Task: estimate the RPBE//r2SCAN+rVV10 result for the etch step (*O)2SiF2 + HF(g) + HF(g) → (*O)SiF3 + *OH + HF(g) (HF breaking the Si-O back bond, with a second HF as the proton's relay; once the site has reacted with 1 HF) on a-SiO2 (1.4 free OH nm⁻²) (at the Si that starts bonded to F at 1.58, F at 1.58, O at 1.59 and O at 1.60 Å, whose 1.60 Å bond breaks, 1.45 nm² cell) (remark: not checked against measurements; one patch of a glass that a learned potential made; one site of one small amorphous model; the surface is metastable, as it has a lower form).
Answer: net energy change from isolated reactants to isolated products -0.12 eV, net energy change from separated reactants to separated products at the best site located -0.58 eV and adsorbed product complex energy with respect to the isolated reactants -0.25 eV

Task: estimate the r2SCAN+rVV10//rev-vdW-DF2 result for the dissociation step *CCC(C)O → *CCO + *C2 on the (110) facet of Mo (remark: not checked against measurements).
Answer: Δ_rE for separately adsorbed species -0.86 eV

Task: estimate the r2SCAN+rVV10 result for the reaction Ru(chd)(CO)3 → Ru(chd)(CO)2* + CO* (Ru(chd)(CO)3 = tricarbonyl(1,3-cyclohexadiene)ruthenium) at a full inhibitor layer of butanal (bound by butanal → C4H7O* + ½ H2; 3.8 per nm²), less one molecule per cell, on clean Ru(0001) surface (1.57 nm² cell) (remark: not checked against measurements; the inhibitors move aside, over an unknown barrier).
Answer: reaction energy to the adsorbed products, relative to the separated reactants -3.32 eV

Task: estimate the RPBE//rev-vdW-DF2 result for Al(CH3)3F(ads) → Al(CH3)3(ads) + F(ads) on the Rh(111) surface (remark: this method puts whole depositions too far uphill; a bond is so stretched that an adsorbate may be little more than its pieces; a pose with a barely broken bond is lower).
Answer: Δ_rE for separately adsorbed species 0.60 eV